DFT results

Compound, Space group, Case, Functional, Remark, Result
amorphous In-Ga-Zn oxide (In:Ga:Zn = 1:1:2), -, "O atom (bonded to 2 Ga and 1 Zn; 3.06 Å from the defect) at an O vacancy (charge 0; the missing O was bonded to 2 In and 1 Ga; nearest metals Ga at 1.5 Å, In at 1.7 Å, In at 2.2 Å, Ga at 3.3 Å and Ga at 3.5 Å)", HSE06 on r2SCAN geometries, such values missed their lab check; a learned potential made the glass, C_Q (e²qQ/h) of ¹⁷O 5.44 MHz
a-Ga-Zn-O (cation ratio Ga:Zn = 1:5), -, "Zn atom (bonded to 4 O; 3.98 Å from the defect) at an O vacancy (charge 0; the missing O was bonded to 2 Ga and 1 Zn; nearest metals Ga at 1.6 Å, Ga at 1.8 Å, Zn at 2.5 Å, Zn at 3.0 Å and Zn at 3.4 Å)", r²SCAN, "such values missed their lab check; a learned potential made the glass; the sign means little, as η is near 1", ⁶⁷Zn quadrupole coupling C_Q (eQV_zz/h) 7.7 MHz; η (EFG) 0.91
monoclinic gallium(III) oxide, -, "interstitial Li atom paired with a Ca dopant on a Ga site (Liᵢ–Ca_{Ga}), charge +1, spin 1/2, on the Ga site with 6 O at a mean 2.00 Å, about C1 symmetry, nucleus: Ga with 6 O at 1.94 to 2.07 Å, 4.39 Å from the atom with the most spin", DD-PBE0 on HSE06 geometries, the isotropic part lacks core polarization, A_iso(⁶⁹Ga) -8.60 MHz; ⁶⁹Ga anisotropic hyperfine parameter b (A∥ = a + 2b) 0.75 MHz
tetragonal niobium trialuminide (NbAl₃), "I4/mmm, No. 139", W dopant on a Nb site (W_{Nb}), r²SCAN, not checked against measurements, dissolution energy of W with elemental bulk W and Nb as reference states 1.07 eV
a-In-Zn-O (cation ratio In:Zn = 1:3), -, "O atom (neighbours Zn at 1.93 Å (which has 4 O), Zn at 2.03 Å (4 O), Zn at 2.11 Å (4 O), In at 2.15 Å (5 O); 2.37 Å from the defect) at an O vacancy with one H 3.5 Å away (charge -1; as H on metal; the missing O was bonded to 1 In and 3 Zn; the metals nearest to the vacant site are Zn at 1.5 Å, Zn at 2.0 Å, Zn at 2.1 Å, In at 2.1 Å and In at 3.5 Å)", r²SCAN, "such values missed their lab check; a learned potential made the glass; it may ionize in a larger cell; metals trap two of the electrons, and in HSE06 such forms are almost never as stable as charge +1; the sign means little, as η is near 1", C_Q (e²qQ/h) of ¹⁷O 2.75 MHz; η (EFG) 0.95
the aqueous oxidation of the Si-H bond of SiH2(SiH3)-H (a cluster model of silicon) by H2SO5, -, "3 further explicit waters, etchant at 1 mol/L, its parts already together, one-step oxidation", ωB97M-V/SMD//B3LYP-D4, this method missed its lab check, electronic energy of the reactant complex relative to the isolated reactants -14.7 kJ mol⁻¹; product complex (PC) electronic energy relative to infinitely separated reactants -460.1 kJ mol⁻¹
hydroxyl-covered monoclinic HfO₂(1̄11) with OH densities of 2.3 nm⁻² (terminal) and 2.3 nm⁻² (bridging), -, "C atom (in C12H30N4W; bonded to N and 3 C; C-N 1.51 Å, C-C 1.53 to 1.54 Å) of reacted W(NtBu)2(NMe2)2 (turned into C12H31N4OW (with OH from the slab, on Hf and O)), surface coverage 0.57 nm⁻²", r2SCAN+rVV10, other products may be lower, Δz above the uppermost heavy atom of the adsorbate-free surface 1.9 angstrom
Al(C₂H₅)₃ on Al/Rh-terminated RhAl(110) at an initial Al adatom coverage of 15.8 × 10¹⁴ cm⁻², -, surface cell area 1.01 nm², rev-vdW-DF2, the surface itself rearranges, adsorption-induced work function change -0.16 eV; highest adsorbate normal-mode frequency (harmonic approximation) 2994 cm⁻¹